Calculated properties

Compound & Case & Method & Remark & Result \\
\hline
V_O near the a-ZrO$_{2}$/a-Al$_{2}$O$_{3}$ interface & 0.1 Å into the amorphous Al2O3 from interface 1, total charge 0, reaction: the O vacancy + H2 → 2 H on its cations & HSE06 hybrid DFT & one path at one site in one model; the H2 is bound to the site; a doubtful saddle; no saddle lies above both ends; not checked against measurements & energy of the transition state relative to the neutral site alone and H2 in the gas 0.77 eV \\
V_O near the a-SiO$_{2}$/a-InGaZnO$_{4}$ interface & 6.3 Å into the amorphous InGaZnO4 from interface 2, total charge 0, reaction: the O vacancy + H2 → 2 H on its cations & HISS & one path at one site in one model; an end point may not be fully relaxed; more than one step, with one saddle converged; not checked against measurements & energy of the transition state relative to the neutral site alone and H2 in the gas 1.41 eV \\
O vacancy near the interface of orthorhombic HfO$_{2}$(100) on amorphous SiO$_{2}$ & 0.7 Å into the orthorhombic HfO2 from interface 1, total charge 0, reaction: among the atoms of the O vacancy + H2, a step that breaks O-Si and forms Hf-O and Hf-H & HISS & one path at one site in one model; a more direct path may be much lower; a doubtful saddle; no saddle lies above both ends; not checked against measurements & energy of the transition state relative to the neutral site alone and H2 in the gas -0.21 eV \\
O vacancy near the interface of orthorhombic Hf$_{0.5}$Zr$_{0.5}$O$_{2}$(100) on amorphous SiO$_{2}$ & 0.7 Å into the orthorhombic Hf0.5Zr0.5O2 from interface 1, total charge 0, reaction: the O vacancy + H2 → 2 H on its cations & r²SCAN+rVV10 & one path at one site in one model; the H2 is bound to the site; a doubtful saddle; no saddle lies above both ends; more than one step, with one saddle converged; not checked against measurements & energy of the transition state relative to the neutral site alone and H2 in the gas 0.52 eV \\
intact Ga–O bond near the amorphous Al$_{2}$O$_{3}$/amorphous InGaZnO$_{4}$ interface & 2.3 Å into the amorphous InGaZnO4 from interface 1, total charge 0, reaction: among the atoms of Ga-O + H2, a step that breaks Ga-O, In-O, In-O, In-O, Zn-O, Zn-O, Zn-O, O-Al and H-H and forms In-O, In-O, Zn-O, Zn-H, Zn-O, O-H and O-Al & r2SCAN meta-GGA & one path at one site in one model; a more direct path may be much lower; may include a change elsewhere in the stack; not checked against measurements & energy of the transition state relative to the neutral site alone and H2 in the gas 1.49 eV \\
near-interfacial V_O in Si$_{0.75}$Ge$_{0.25}$(001)/SiO$_{2}$/HfO$_{2}$ (Si$_{0.75}$Ge$_{0.25}$ pseudomorphic to Si) & 0.7 Å into the amorphous SiO2 from interface 1, the upper (001) face of Si0.75Ge0.25 against SiO2, total charge 0, reaction: Si-Si + H2 → Si-H + H-Si & r2SCAN meta-GGA & one path at one site in one model; not checked against measurements & energy of the transition state relative to the neutral site alone and H2 in the gas 1.59 eV; energy of the final state relative to the neutral site alone and H2 in the gas -0.76 eV \\
V_O near the a-ZrO$_{2}$/a-SiO$_{2}$ interface & 0.3 Å into the amorphous ZrO2 from interface 1, total charge 0, reaction: the O vacancy + H2 → 2 H on its cations & RPBE & one path at one site in one model; the H2 is bound to the site; may include a change elsewhere in the stack; not checked against measurements & energy of the transition state relative to the neutral site alone and H2 in the gas 1.09 eV; energy of the final state relative to the neutral site alone and H2 in the gas -0.05 eV \\
a regular Ga-O bond near the interface of amorphous HfO2 on amorphous InGaZnO4 & 1.4 Å into the amorphous InGaZnO4 from interface 2, total charge 0, reaction: among the atoms of Ga-O + H2, a step that breaks Ga-O and H-H and forms Ga-O, In-H, Zn-O and O-H & RPBE & one path at one site in one model; a more direct path may be much lower; not checked against measurements & energy of the transition state relative to the neutral site alone and H2 in the gas 2.84 eV \\
oxygen vacancy near the a-Al$_{2}$O$_{3}$/β-Ga$_{2}$O$_{3}$($\bar{2}$01) interface & 6.0 Å into the β-Ga2O3 from interface 1, total charge 0, reaction: the O vacancy + H2 → 2 H on its cations & RPBE & one path at one site in one model; not checked against measurements & energy of the transition state relative to the neutral site alone and H2 in the gas 3.20 eV; energy of the final state relative to the neutral site alone and H2 in the gas 1.66 eV \\
intact Al–O bond near the amorphous Al$_{2}$O$_{3}$/amorphous InGaZn$_{4}$O$_{7}$ interface & 2.9 Å into the amorphous Al2O3 from interface 1, total charge 0, reaction: Al-O + H2 → Al-H + H-O & RPBE & one path at one site in one model; not checked against measurements & energy of the transition state relative to the neutral site alone and H2 in the gas 1.82 eV; energy of the final state relative to the neutral site alone and H2 in the gas 1.68 eV \\
regular homopolar Si-Si bond near the SiO$_{2}$/Si(001) interface & 0.2 Å into the amorphous SiO2 from interface 2, total charge 0, reaction: Si-Si + H2 → Si-H + H-Si & HSE06 hybrid DFT & one path at one site in one model; a route with other bond changes is lower; not checked against measurements & energy of the transition state relative to the neutral site alone and H2 in the gas 2.86 eV \\
regular Si-N bond near the interface of nitrided SiO2 on the polar faces of 4H-SiC & 0.3 Å into the amorphous SiO2 from interface 1, the Si face, (0001), of 4H-SiC against nitrided SiO2, total charge 0, reaction: Si-N + H2 → Si-H + H-N & r2SCAN meta-GGA & one path at one site in one model; more than one step, with one saddle converged; not checked against measurements & energy of the transition state relative to the neutral site alone and H2 in the gas 2.47 eV \\
V_O near the a-Al$_{2}$O$_{3}$/a-InGa$_{3}$Zn$_{2}$O$_{8}$ interface & 0.8 Å into the amorphous InGa3Zn2O8 from interface 2, total charge 0, reaction: the O vacancy + H2 → 2 H on its cations & RPBE & one path at one site in one model; not checked against measurements & energy of the transition state relative to the neutral site alone and H2 in the gas 1.30 eV; energy of the final state relative to the neutral site alone and H2 in the gas 0.10 eV \\
vacant O site near the interface of amorphous Al$_{2}$O$_{3}$ on bixbyite-phase In$_{2}$O$_{3}$(001) & 7.3 Å into the bixbyite In2O3 from interface 1, total charge 0, reaction: the O vacancy + H2 → 2 H on its cations & RPBE & one path at one site in one model; an end point may not be fully relaxed; may include a change elsewhere in the stack; not checked against measurements & energy of the transition state relative to the neutral site alone and H2 in the gas 2.34 eV; energy of the final state relative to the neutral site alone and H2 in the gas 1.20 eV \\
near-interface O vacancy in HfO$_{2}$/Si(001) & 0.3 Å into the amorphous HfO2 from interface 1, the upper (001) face of Si against HfO2, total charge 0, reaction: among the atoms of the O vacancy + H2, a step that breaks Si-H, Si-H and O-Hf and forms Si-H and Si-H & HSE06 hybrid DFT & one path at one site in one model; a more direct path may be much lower; not checked against measurements & energy of the transition state relative to the neutral site alone and H2 in the gas 1.40 eV \\
V_O near the a-HfO$_{2}$/a-InGaZn$_{4}$O$_{7}$ interface & 0.2 Å into the amorphous HfO2 from interface 1, total charge 0, reaction: the O vacancy + H2 → 2 H on its cations & RPBE & one path at one site in one model; more than one step, with one saddle converged; not checked against measurements & energy of the transition state relative to the neutral site alone and H2 in the gas 1.26 eV \\
intact Hf–O bond near the amorphous HfO$_{2}$/amorphous In$_{3}$GaZn$_{2}$O$_{8}$ interface & 1.7 Å into the amorphous HfO2 from interface 1, total charge 0, reaction: among the atoms of Hf-O + H2, a step that breaks Zn-O and H-H and forms In-H, Zn-O and O-H & HISS & one path at one site in one model; a more direct path may be much lower; not checked against measurements & energy of the transition state relative to the neutral site alone and H2 in the gas 0.70 eV \\